- amorphous In-Ga-Zn oxide (In:Ga:Zn = 3:2:1), Ga atom (bonded to 5 O; 3.20 Å from the defect) at interstitial H (charge -1; as H on metal; nearest metals In at 1.9 Å, In at 2.2 Å, In at 2.7 Å, In at 2.8 Å and Ga at 2.9 Å): LAK on r2SCAN geometries (remark: such values missed their lab check; a learned potential made the glass; usually not the lowest form at this charge) ⁷¹Ga quadrupole coupling constant (C_Q) 15.5 MHz